First-principles data

crystal; space group; case; theory; remark; result
Ba1 Na2 O5 W1; Imm2; -; r²SCAN; -; "calculated density 5.79 g/cc; atomisation energy per atom 5.40 eV per atom"
Ba1 O5 Th1 Zn2; P4/mmm; -; r²SCAN; or more; largest principal effective mass of holes 50 mₑ
Na1 O6 Rb1 Ta2; Pmm2; -; r²SCAN; -; calculated minimum direct band gap 2.84 eV
LiAlSi2S6; Fdd2; -; HSE06; -; calculated band-gap energy 4.1 eV
B1 Pt2 Sr1; P6222; -; r²SCAN; -; atomic volume 17 Å³ per atom
Al1 Cu2 Li1; Fm-3m; -; r²SCAN; -; "calculated density 5.39 g/cc; E_compound − E_competing phases -12 meV per atom; atomisation energy per atom 3.45 eV per atom; electronic DOS g(EF) 0.27 per eV per atom"
K1 O3 Rb1 Te1; P-3; -; HSE06; -; calculated minimum direct band gap 4.93 eV
BaTc3As3; P63/m; -; r²SCAN+rVV10; -; "spin polarization P of the electric current (P < 0 for minority spin) 0.0 %; RMS Fermi velocity vF,rms 2.64 10⁵ m/s; minimum directional plasma frequency 1.59 eV; bulk resistivity times mean free path, ρ0λ 23.7 10⁻¹⁶ Ω m²; ρλ along the best axis 12.0 10⁻¹⁶ Ω m²; highest ρλ among the transport axes 46.2 10⁻¹⁶ Ω m²"
Bi3 I2 Li1 O4; Amm2; -; r²SCAN; -; atomic volume 21 Å³ per atom
HfSnS3; Pnma; -; r²SCAN+rVV10; -; "largest principal effective mass of holes 1.21 mₑ; energy separation to the next band at the valence band maximum 0.42 eV; minimum CB to CB+1 separation ΔE_min around the CBM 0.00 eV; smallest energy separation to the next band among states near the valence band maximum 0.15 eV; energy separation between the CBM and the opposite-spin conduction band edge 0.00 eV; splitting between the spin-up and spin-down valence band maxima 0.00 eV"
NiAs-type scandium monotelluride; -; -; r²SCAN, from the optical spectrum; -; Drude plasma frequency 3.13 eV
thallium indium selenide; R3m; temperature: 600, carriers: electrons, doping: 19; strained cells' stresses (r²SCAN+rVV10); -; longitudinal elastic modulus (AMSET input) 78 GPa